DFT-r2SCAN run on CuAu-type NiPt, Ag(Ni), 6.25% Ag doping finished: lattice constant a = 2.717 Å, lattice constant c = 3.608 Å, mean distance from the doped site to its 12 nearest neighbours = 2.722 Å, change in volume per atom = 1.563 %
DFT-HSE06 run on Sn4Ge4SeTe7 (P1), neutral Sn vacancy (site 1 of 4), 32-atom cell, from the pure elements (remark: doubtful: it includes the strain energy of another functional's geometry) finished: formation energy = 0.87 eV
MGGAC run on Cu1 S3 Se1 Sn2 (#166) finished: density of states within about 0.4 eV of the Fermi level = 0.354 states/eV per atom
HISS run on Ga2 Pd7 Sc1 (#139), (100) surface plane, t_film = 6.0 Å (remark: doubtful: it includes the strain energy of another functional's geometry) finished: surface energy = 1.52 J/m²